According to r²SCAN+rVV10, La2BaTe3 (No. 71) has an absorption of a small sphere in water (400 to 700 nm) of 9.7 μm²/μm³ and an absorption of a small sphere in water (700 to 1350 nm) of 25 μm²/μm³.